Calculated properties

Zn3Pb2SiCl18, atomically thin sheet by r2SCAN meta-GGA -> mean nearest-neighbour distance 2.399 Å, distance between the outermost atomic planes 2.936 Å, a-axis length 10.83 Å, Pb–neighbour distance averaged over the 6 closest atoms 2.552 Å, Si–neighbour distance averaged over the 6 closest atoms 2.225 Å
ordered Cs0.5Na0.5F in R-3m, (11-20) face, 3.8 Å thick film by DFT (PBE) -> mean nearest-neighbour distance 2.356 Å, film thickness measured between the outermost atomic centers 2.606 Å, shortest interatomic distance 2.215 Å
ZnO, (10-10)-cut slab, approximately 11 Å thick, with Cu on the outermost Zn sites by DFT (PBE) -> mean nearest-neighbour distance 1.939 Å, distance between the outermost atomic planes 9.415 Å, distance from a substituent to the closest unsubstituted atom of the slab 1.859 Å
orthorhombic CoTe2 in Pnnm, (010) surface, 15.7 Å film by DFT (PBE) -> mean nearest-neighbour distance 2.536 Å, film thickness measured between the outermost atomic centers 14.58 Å, shortest interatomic distance 2.446 Å
AlBN2 in R3m, (11-20) face, 5.7 Å thick film by DFT (PBEsol) -> mean nearest-neighbour distance 1.548 Å, film thickness measured between the outermost atomic centers 4.715 Å, shortest interatomic distance 1.447 Å
BaYAs in I4/mmm, (100) face, 6.7 Å thick film by DFT (PBE) -> mean nearest-neighbour distance 3.149 Å, film thickness measured between the outermost atomic centers 7.194 Å, shortest interatomic distance 2.836 Å
Pt2Mo-type VNi2 in Immm, (001) surface, 11.3 Å film by DFT (PBEsol) -> mean nearest-neighbour distance 2.479 Å, film thickness measured between the outermost atomic centers 9.924 Å, shortest interatomic distance 2.476 Å
ε-Ag3Sn in Pmmn, (100) face, 4.9 Å thick film by DFT (PBE) -> mean nearest-neighbour distance 2.969 Å, film thickness measured between the outermost atomic centers 2.455 Å, shortest interatomic distance 2.967 Å
In2NAs in R3m, (11-20) face, 5.8 Å thick film by DFT (PBEsol) -> mean nearest-neighbour distance 2.244 Å, film thickness measured between the outermost atomic centers 4.854 Å, shortest interatomic distance 2.077 Å
ordered Hf0.5Zr0.5As2 in Pmn2_1, (100) face, 3.7 Å thick film by DFT (PBEsol) -> mean nearest-neighbour distance 2.559 Å, film thickness measured between the outermost atomic centers 2.482 Å, shortest interatomic distance 2.488 Å
BaZrO3 in I4/mcm, (100) surface, 9.0 Å film by r2SCAN meta-GGA -> mean nearest-neighbour distance 2.152 Å, film thickness measured between the outermost atomic centers 8.027 Å, shortest interatomic distance 1.918 Å
cubic AlN in F-43m, (110) face, 6.2 Å thick film by r2SCAN meta-GGA -> mean nearest-neighbour distance 1.817 Å, film thickness measured between the outermost atomic centers 4.594 Å, shortest interatomic distance 1.780 Å
Ga2AlAs3 in P3m1, (11-20) surface, 10.0 Å film by r2SCAN meta-GGA -> mean nearest-neighbour distance 2.437 Å, film thickness measured between the outermost atomic centers 8.481 Å, shortest interatomic distance 2.416 Å
γ-CuTi-type ZrAg, (001) face, 13.1 Å thick film by r2SCAN meta-GGA -> mean nearest-neighbour distance 2.891 Å, film thickness measured between the outermost atomic centers 11.10 Å, shortest interatomic distance 2.866 Å
3R-MoSSe in R3m, atomically thin sheet, thickness of 2 layers by PBE+D3(BJ) -> mean nearest-neighbour distance 2.446 Å, distance between the outermost atomic planes 9.400 Å, average interlayer spacing 6.160 Å
Sm2O2Te in I4/mmm, (101) surface, 3.8 Å film by DFT (PBEsol) -> mean nearest-neighbour distance 2.354 Å, film thickness measured between the outermost atomic centers 2.039 Å, shortest interatomic distance 2.167 Å
Mg2ZnO3 in P-3m1, (10-10) face, 7.8 Å thick film by DFT (PBEsol) -> mean nearest-neighbour distance 1.960 Å, film thickness measured between the outermost atomic centers 6.887 Å, shortest interatomic distance 1.876 Å
dhcp Al in P6_3/mmc, (0001) face, 16.5 Å thick film by DFT (PBEsol) -> mean nearest-neighbour distance 2.824 Å, film thickness measured between the outermost atomic centers 14.22 Å, shortest interatomic distance 2.824 Å
FePTe3 in C2/m, sheet, 2 layers by rVV10 (remark: doubtful) -> mean nearest-neighbour distance 2.515 Å, distance between the outermost atomic planes 9.494 Å, average interlayer spacing 6.420 Å
Ag3In, (10-10) film, about 8 Å thick, with Au for the outermost In by DFT (PBEsol) -> mean nearest-neighbour distance 2.812 Å, distance between the outermost atomic planes 5.999 Å, distance from a substituent to the closest unsubstituted atom of the slab 2.800 Å
Sc2GaN3 in I4/mmm, (001) face, 19.7 Å thick film by DFT (PBEsol) -> mean nearest-neighbour distance 2.129 Å, film thickness measured between the outermost atomic centers 17.38 Å, shortest interatomic distance 2.087 Å
ScAg2 in I4/mmm, (001) surface, 13.5 Å film by DFT (PBE) -> mean nearest-neighbour distance 2.936 Å, film thickness measured between the outermost atomic centers 12.07 Å, shortest interatomic distance 2.922 Å
PtAu in P4/mmm, (110) face, 8.0 Å thick film by DFT (PBE) -> mean nearest-neighbour distance 2.808 Å, film thickness measured between the outermost atomic centers 6.211 Å, shortest interatomic distance 2.767 Å
ScInN2 in C2/m, (010) surface, 8.2 Å film by DFT (PBE) -> mean nearest-neighbour distance 2.186 Å, film thickness measured between the outermost atomic centers 6.585 Å, shortest interatomic distance 2.039 Å
Ti2Cu in I4/mmm, (001) face, 21.2 Å thick film by r2SCAN meta-GGA -> mean nearest-neighbour distance 2.683 Å, film thickness measured between the outermost atomic centers 19.35 Å, shortest interatomic distance 2.666 Å
ScCoSn in Fmmm, (110) surface, 9.1 Å film by DFT (PBEsol) -> mean nearest-neighbour distance 2.518 Å, film thickness measured between the outermost atomic centers 8.562 Å, shortest interatomic distance 2.388 Å
Hf2Ag in I4/mmm, (001) surface, 5.9 Å film by DFT (PBEsol) -> mean nearest-neighbour distance 2.920 Å, film thickness measured between the outermost atomic centers 3.721 Å, shortest interatomic distance 2.920 Å
cuprite (Cu2O), (111) face, 9.8 Å thick film by DFT (PBEsol) -> mean nearest-neighbour distance 1.829 Å, film thickness measured between the outermost atomic centers 8.642 Å, shortest interatomic distance 1.807 Å
CuCrSe2 in R3m, (11-20) face, 7.3 Å thick film by DFT-LDA -> mean nearest-neighbour distance 2.339 Å, film thickness measured between the outermost atomic centers 5.885 Å, shortest interatomic distance 2.281 Å
α-Ta, (001) face, 6.6 Å thick film by DFT (PBE) -> mean nearest-neighbour distance 2.795 Å, film thickness measured between the outermost atomic centers 4.706 Å, shortest interatomic distance 2.795 Å
1H-CaAlSi, (11-20) face, 4.2 Å thick film by DFT (PBE) -> mean nearest-neighbour distance 2.655 Å, film thickness measured between the outermost atomic centers 2.488 Å, shortest interatomic distance 2.417 Å
Al6As5P in Cm, (010) face, 18.1 Å thick film by DFT (PBE) -> mean nearest-neighbour distance 2.433 Å, film thickness measured between the outermost atomic centers 16.58 Å, shortest interatomic distance 2.364 Å